Calculated properties

Compound; Case; Theory; Remark; Result
a-InGaZnO (In:Ga:Zn = 4:2:3); "O atom (bonded to 3 In and 1 Ga; 2.65 Å from the defect) at interstitial H (charge +1; as a hydroxyl; nearest metals In at 2.7 Å, Ga at 2.7 Å, In at 2.8 Å, In at 2.8 Å and Ga at 3.2 Å)"; HSE06 on r2SCAN geometries; "such values missed their lab check; a learned potential made the glass"; ¹⁷O NMR quadrupolar coupling parameter C_Q -2.86 MHz
Si dangling bond (backed by three N) with added Br near the interface of SiO2 on Si3N4; z = 2.0 Å into amorphous Si3N4, with z = 0 at interface 1; r2SCAN meta-GGA; "one site in one model; the site was built around H, so may be tight; a lower structure may be missing; not checked against measurements"; "passivation reaction energy at the midgap Fermi level of amorphous Si3N4, chemical potential set by Br2 molecules (negative if exothermic) -2.62 eV; energy change on passivation from HBr, evolving 1/2 H2, with the Fermi level at midgap of amorphous Si3N4 (exothermic < 0) -2.08 eV"
SiO2; recoiling O atom, α-quartz structure, bonded to 2 Si, 180-atom cell at 0 K, kicked about 3° off [11-20], 22° from pointing at a bonded neighbour, on a line that passes 0.3 Å from the O atom 4.9 Å ahead; r2SCAN molecular dynamics; not checked against measurements; "excess energy of the relaxed damaged cell over the undamaged cell following a recoil of 39.1 eV 5.89 eV; excess energy of the relaxed damaged cell over the undamaged cell following a recoil of 42.8 eV 7.74 eV"
polar orthorhombic (space group No. 29) ZrO2 with Sn on 6.25% of cation sites and uncompensated V_O on 3.12% of the O sublattice; 0 GPa, one Zr30Sn2O62 quasirandom supercell, spatially uniform +P to −P switching, cross-plane oxygen motion through Pbcm; r2SCAN+rVV10; not checked against measurements; "transition-state energy for polarization switching, relative to the initial polar state 113.6 meV per formula unit; ΔE between final and initial polarization states, E_final − E_initial, with dopants kept on their original sites 0.0 meV per formula unit; P_s = ΔP/2 along the c axis 65.7 μC/cm²"
Cu segregant at the Ti-terminated Mo(110)/TiN(111) coincidence interface; interfacial solute density of one atom per 0.98 nm², 14:13 surface cells in coincidence at 0.8°, TiN side strained by 0.2% and -2.7%; RPBE; "not checked against measurements; an idealized interface, with no sites tried inside the TiN"; minimum segregation energy over all sites, relative to a substitutional site in bulk Mo (negative if bound) -0.35 eV
a 2-atom Cu cluster on a free monolayer of MoS2, with one top S in 16 missing; lowest flat-lying form; r2SCAN+rVV10; -; "minimum intra-cluster Cu-Cu bond length 2.30 Å; shortest distance to a surface S atom 2.20 Å; net Bader charge of the cluster 0.44 e; cluster-projected net spin moment, Hirshfeld scheme 0.2 Bohr magnetons; adhesion energy of the cluster to the support, without cluster relaxation energy (positive = attractive) 3.66 eV"
amorphous Al2O3 with 7.2 OH per nm²; "Mo(CO)6 adsorbed on a full inhibitor layer of hexafluoroacetylacetone (enol) (bound by Hhfac + OH* → C5HO2F6* + H2O; 2.7 per nm²), 1.11 nm² cell"; HSE06-D3(BJ)//r2SCAN+rVV10; "not checked against measurements; one patch of a glass that a learned potential made; the slab has a lower form"; molecular adsorption energy (negative if bound) -0.44 eV
low-density a-InGaZnO4 (ρ = 5.53 g/cm³); "Zn atom (bonded to 4 O; 3.15 Å from the defect) at an O vacancy holding one H (charge +1; as H on metal; the missing O was bonded to 1 Ga and 2 Zn; nearest metals Ga at 1.7 Å, Zn at 2.0 Å, Ga at 3.0 Å, Zn at 3.1 Å and Ga at 3.7 Å)"; LAK on r2SCAN geometries; "such values missed their lab check; a learned potential made the glass"; C_Q(⁶⁷Zn) 34.3 MHz
Al in place of Ti at the (011) twin boundary in C54-phase TiSi2; areal solute density 0.88 atoms/nm², lattice parameters ordered a < b < c; GGA-PBEsol; not checked against measurements; E_seg at the most stable site vs. the same site type in bulk TiSi2 (negative if bound) -0.53 eV
Sn substituting for S in free-standing monolayer 1T-SnS2; -; dielectric-dependent range-separated hybrid r2SCAN; "the same atoms are lower as another defect; such values missed their lab check"; "transition level ε(+2/+1) measured from the VBM 1.28 eV; transition level ε(+2/+1) measured down from the CBM 2.30 eV; Fermi-level position of the +2/+1 charge-state transition, with the vacuum level as zero -6.74 eV; transition level ε(+1/0) measured from the VBM 1.90 eV; transition level ε(+1/0) measured down from the CBM 1.69 eV; Fermi-level position of the +1/0 charge-state transition, with the vacuum level as zero -6.13 eV"
amorphous In-Ga-Zn oxide (In:Ga:Zn = 3:1:2); "O atom (bonded to 1 In, 1 Ga and 2 Zn; 2.78 Å from the defect) at an O vacancy (charge 0; the missing O was bonded to 1 In and 3 Zn; nearest metals In at 1.7 Å, Zn at 2.0 Å, Zn at 2.3 Å, Zn at 2.5 Å and Zn at 3.4 Å)"; LAK on r2SCAN geometries; "such values missed their lab check; a learned potential made the glass; it may ionize in a larger cell"; ¹⁷O NMR quadrupolar coupling parameter C_Q 2.58 MHz
ZrO2 (Pca2₁) doped with Ce at 12.5% of the cation sublattice; biaxially strained (0%) (001) film, one Zr28Ce4O64 special quasi-random supercell, monodomain state, direction 1 the long axis and direction 3 the polar axis, with P measured from fluorite; GGA-PBEsol; not checked against measurements; "e33 -1.65 C/m2; e31 -1.27 C/m2; e32 -1.63 C/m2; e15 -0.15 C/m2; e24 0.78 C/m2"